DFT results

Within r2SCAN, LaAg3Al2(11-21) (space group P6/mmm) (terminated by Ag over LaAg2Al2) is found to have a work function Φ of 3.70 eV.
BaGeSiS4(1 1 0) (space group P21/m) (terminated by S over S and BaGe) was studied in r2SCAN+rVV10, where its outward displacement of the outermost S atoms relative to the slab centre equals 0.06 Å.
The point defect V_{Si} in Ba2SiSe4 (space group P21/m) (at the defect's most favorable μ limit) was studied in r2SCAN+rVV10 with HSE06 band edges, where its formation energy E_f of the defect with charge -4 for a Fermi level at the top of the valence band equals 8.81 eV.
Within r2SCAN with HSE06 band edges, the point defect Al_{Ti} in CaSc2TiO6 (space group R3) (at the defect's most favorable μ limit) (remark: further charges may be stable) is found to have a formation energy E_f of the defect with charge +1 for a Fermi level at the top of the valence band of 1.24 eV, a formation energy E_f of the defect with charge 0 for a Fermi level at the top of the valence band of 1.56 eV and a formation energy E_f of the defect with charge -1 for a Fermi level at the top of the valence band of 2.72 eV.
Interstitial S in Cd3ZnS4 (space group P-43m) was studied in r2SCAN with HSE06 band edges, where its zero-phonon line energy E_ZPL for capture of an electron by the defect with charge +1 equals 1.72 eV, its Franck–Condon shift for electron capture at charge +1 equals 0.40 eV, its average phonon energy ⟨ħω⟩ for electron trapping at a defect of charge +1 equals 37 meV, its lower-bound Huang-Rhys factor for capture of an electron by the defect with charge +1 equals 10.8, its classical CC-diagram barrier to nonradiative electron trapping by a defect of charge +1 equals 1.08 eV and its photoluminescence peak energy for radiative recombination of a conduction-band electron with the defect in charge state +1 equals 1.32 eV.
The point defect Mg_{La} in LaZnSbO (space group P4/nmm) was studied in r2SCAN with HSE06 band edges, where its ε(0/-1) − E_v equals 0.01 eV and its E_c − ε(0/-1) equals 0.57 eV.
Within r2SCAN with HSE06 band edges, Rh vacancy in ZnRh2Se4 (space group Fd-3m) (in the growth that favours it most) is found to have a formation energy E_f of the defect with charge -1 for a Fermi level at the top of the valence band of 2.71 eV, a formation energy E_f of the defect with charge -2 for a Fermi level at the top of the valence band of 3.90 eV and a formation energy E_f of the defect with charge -3 for a Fermi level at the top of the valence band of 5.36 eV.
Within r2SCAN, Ti2CN(10-14) (space group R-3m) (terminated by Ti2CN over Ti2CN) is found to have an outward displacement of the outermost Ti atoms relative to the slab centre of -0.11 Å, an outward displacement of the outermost N atoms relative to the slab centre of 0.00 Å and an outward displacement of the outermost C atoms relative to the slab centre of 0.04 Å.
Within HSE06, Zr_{Al}–C_{Al} in α-Al2O3 (remark: C_Al–Zr_Al(-2) has rearranged away from the named sites; the host may rearrange around C_Al–Zr_Al(-2); the host may rearrange around C_Al(-3)) is found to have a pair binding energy (positive means attraction) for C_{Al} (q = -3) + Zr_{Al} (q = +1) -> (C_{Al}-Zr_{Al}) (q = -2) of 2.66 eV.
Within r2SCAN, cubic GaAs(1 1 0) (terminated by GaAs over GaAs, from the bulk band edges) is found to have an electron affinity (EA) of 4.16 eV. As measured, it has an electron affinity of 4.07 eV (single crystal, (110) face, photoelectric threshold minus gap).
F on O's site in clinopyroxene MgGeO3 (space group C2/c) (site 8f at 0.12 0.26 0.12) was studied in r2SCAN with HSE06 band edges, where its zero-phonon line energy E_ZPL for capture of a hole by the defect with charge 0 equals 3.73 eV, its relaxation energy E_rel (hole capture, initial charge 0) equals 1.89 eV, its mean phonon energy ħω for hole capture at q = 0 equals 59 meV, its Huang–Rhys factor S (lower bound, hole capture, q = 0) equals 32.1, its classical barrier for nonradiative hole capture in charge state 0 equals 0.45 eV and its emission maximum assuming radiative hole capture by a center of charge 0 equals 1.84 eV.
The point defect H_{i} in InO (space group I4/mmm) was studied in HSE06, where its ε(+1/0) − E_v equals 1.61 eV and its E_c − ε(+1/0) equals 0.02 eV.